{"formula": "OsTaSb", "sg": "F-43m", "xc": "a learned potential, Reuss's bound at 300 K, on a structure that the potential relaxed and DFT didn't", "K_R (300 K, MLIP) [GPa]": 203}
{"formula": "Cs2TlIrBr6", "sg": "P-3m1", "xc": "DFT-r2SCAN", "average volume per atom [Å³/atom]": 40.7}